Within r2SCAN-D4//ωB97X-D3(BJ), gaseous AlMe2I (name: iododimethylaluminium) (remark: this method's mean absolute error is over its lab check's limit) is found to have a vertical ionisation energy (VIE) of 8.99 eV.
Within r2SCAN+rVV10, Zn/Zr co-substituted wurtzite AlN with cation-site fractions of 16.7% Zn and 16.7% Zr ((0001) film at +1% biaxial strain, one quasi-random Al32Zn8Zr8N48 cell) is found to have a cell volume per cation of 22.96 Å3, a c/a lattice parameter ratio of 1.541, a u_avg (wurtzite internal parameter) of 0.3919 and an average in-plane stress (positive = tensile, negative = compressive) of 3.3 GPa.
Within ωB97M-V//ωB97X-D3(BJ), gaseous Si(NsBu2)⁻ (triplet, anion of: (di-sec-butylamido)silicon) (remark: the singlet is spin-contaminated, so the true gap may differ much; a ground state's spin is unsure) is found to have an E(singlet) − E(triplet) of 0.05 eV.
N in place of one Si atom 0.6 Å below the Si-terminated hexagonal MoSi2(10-11) surface (N relaxes off the site) was studied in RPBE on rescaled rev-vdW-DF2 geometries (remark: the same calculation in rev-vdW-DF2 missed its lab check on pure metals; metastable, as a structure with a displaced host atom lies over 1 eV lower), where its substitutional impurity formation energy (μ_N set by gaseous NH3 minus 3/2 H2, μ_Si by bulk solid Si) equals 2.09 eV and its E_seg (vs. equivalent site 4.5 Å deep, negative when this site is preferred) equals -1.96 eV.
the hcp Ru(0001) / 7.1 Cl atoms per nm² / fcc Rh(111) junction (listed from the bottom up, strained by up to 0.3%, close-packed rows parallel) was studied in LAK + Landauer transport (remark: the same calculation in r2SCAN missed its lab check on sharp joins of pure metals; an idealized interface), where its AR equals 1.24 fΩ m², its average electron reflection coefficient, incident from the bottom Ru equals 67.0 %, its mean electron reflectivity seen from the upper Rh equals 74.3 % and its Landauer–Büttiker conductance per unit area equals 0.5695 ×10¹⁵ S/m².
Within HISS + one-dimensional multiphonon theory with HSE06 coupling, Rh replacing Si in 4H-SiC (on the hexagonal site of Si, net spin 2 μB at charge -1 and 3 μB at charge -2) (remark: such values missed their lab check badly, and real capture can be far faster) is found to have a σ_n (direct multiphonon, 300 K, q = -1) of 5.3e-18 cm².
Within r2SCAN, ZrO2 (polar orthorhombic Pca2₁) doped with Y on 6.25% of the cation sublattice and charge-balanced by vacancies on 1.56% of O sites (stress-free, one quasi-random Zr30Y2O63 cell, uniform polarization reversal with oxygen crossing the cation planes, through Pbcm) (remark: the same calculation in r2SCAN+rVV10 missed its lab check; real films switch at far lower fields) is found to have an intrinsic E_c from the steepest slope of the path (forward) of 15.9 MV/cm and a backward intrinsic coercive field (maximum-slope estimate from the switching path) of 15.1 MV/cm.
Within ωB97M-V//ωB97X-D3(BJ), gaseous ScH(NHMe)2 (name: hydridobis(methylamido)scandium) is found to have a N 2p character of the orbital vacated on vertical ionization of 79 %, a H 1s character of the orbital vacated on vertical ionization of 11 %, a Sc 3d character of the orbital vacated on vertical ionization of 6 % and an rms radius of the hole orbital for vertical ionization of 1.7 Å.
adsorbed RuH(PF2) on Ru(0001) was studied in RPBE//rev-vdW-DF2 (remark: the same calculation in rev-vdW-DF2 missed its lab check), where its formation energy (reference phases: Ru(s), HF(g), PH3(g), H2(g)) equals -1.22 eV.
Within r2SCAN on r2SCAN+rVV10 geometries, an O atom (in C10H14IrO4; bonded to C and Ir; O-C 1.28 Å, O-Ir 1.99 Å; one of 2 alike) of the adsorbed product of the step O-H* + Ir(acac)3 → O-Ir(acac)2* + Hacac on hydroxylated α-Al2O3(0001) slab carrying 15.3 bridging OH groups per square nanometer of surface (coverage 0.73 per nm²) (remark: the product may have lower forms) is found to have a ground-state QTAIM charge of O of -1.10 e, an atoms-in-molecules (AIM) charge on O with the core vacancy present and its charge counted of -0.69 e, an adsorbate Bader electron gain in the core-hole state (overstates charge transfer) of 0.23 and a max–min spread in initial-state O 1s chemical shifts among like atoms of 0.15 eV.
Within r2SCAN+rVV10, a Ru adatom on bare AlN(10-10) (remark: this method missed its lab check on barriers; functionals disagree on its spin) is found to have a hopping diffusion barrier E_hop along the next-easiest direction after the easiest of 1.085 eV.
A C atom (bonded to 3 H and C; one of 4 alike) of intact adsorbed Si(OEt)4 on clean (110) surface of NiAl (coverage 1.08 per nm²) was studied in r2SCAN on r2SCAN+rVV10 geometries (remark: partly dissociated, with a bond stretched by over 18%; the hole is probably overscreened in this small cell), where its atoms-in-molecules (AIM) charge on C with the core vacancy present and its charge counted equals -1.12 e and its adsorbate Bader electron gain in the core-hole state (overstates charge transfer) equals 0.46.